First-principles data

Task: estimate the ωB97X-D3(BJ) result for the gas-phase addition reaction of MoO2Cl2 with HCOOH giving MoO(HCOO)(OH)Cl2.
Answer: partial charge on the product's molybdenum atom (Hirshfeld scheme) 0.92 e